Computed values

Compound  Symmetry  System  Theory  Depth of empty surface states below the conduction band minimum [eV]  Direction-averaged surface stress (tensile positive) [N/m]
Y4CrOS6  Pmn21  (110) surface, ending in half a plane of Cr over 2 S  DFT (r2SCAN)  0.28  2.0
zinc-blende beryllium sulfide  F-43m, #216  (110) facet, terminated by BeS over BeS  DFT (r2SCAN)  0.27  0.4